Simulation summary

DFT (PBEsol) gives Ga2AlN3 (space group P3m1) (P3m1 order with 17% unlike pairs) an energy relative to the P3m1 order with 33% unlike pairs of -1.013 meV/atom. DFT-LDA predicts that AlGaN₂ (space group P3m1) (P3m1 chemical order, 17% hetero-pairs) (remark: doubtful: it includes the strain energy of another functional's geometry) has an energy relative to the P3m1 order with 33% unlike pairs of -0.442 meV/atom. r2SCAN meta-GGA predicts that Cd2SSe (space group P3m1) (P3m1 order with 17% unlike pairs) (remark: doubtful: it includes the strain energy of another functional's geometry) has an energy relative to the P3m1 order with 33% unlike pairs of -0.465 meV/atom. DFT-LDA gives Zn₂MgO₃ (space group P3m1) (P3m1 chemical order, 17% hetero-pairs) (remark: doubtful: it includes the strain energy of another functional's geometry) an energy relative to the P3m1 order with 33% unlike pairs of 2.286 meV/atom. MACE-MPA-0 (machine-learned potential) predicts that ZnCoO₂ (space group P3m1) (P3m1 chemical order, 17% hetero-pairs) has an energy relative to the P3m1 order with 33% unlike pairs of -7.178 meV/atom. PET-MAD-S 1.6+D3(BJ) (machine-learned potential) gives HgZnTe2 (space group P3m1) (P3m1 order with 17% unlike pairs) an energy relative to the P3m1 order with 33% unlike pairs of 0.472 meV/atom. DFT-LDA predicts that Cd3SeTe2 (space group P63mc) has an energy relative to the P3m1 order with 33% unlike pairs of 0.014 meV/atom. r2SCAN+rVV10 predicts that In₃P₂As (space group P6₃mc) (remark: doubtful: it includes the strain energy of another functional's geometry) has an energy relative to the P3m1 order with 33% unlike pairs of 0.039 meV/atom. DFT (PBEsol) gives ZnMgO₂ (space group P3m1) (P3m1 chemical order, 17% hetero-pairs) an energy relative to the P3m1 order with 33% unlike pairs of 2.107 meV/atom. PBE+D3(BJ) gives ZnCd₂Te₃ (space group P6₃mc) (remark: doubtful: it includes the strain energy of another functional's geometry) an energy relative to the P3m1 order with 33% unlike pairs of -0.006 meV/atom. SevenNet-l3i5 (machine-learned potential) predicts that MgCd2Se3 (space group P63mc) has an energy relative to the P3m1 order with 33% unlike pairs of 0.244 meV/atom.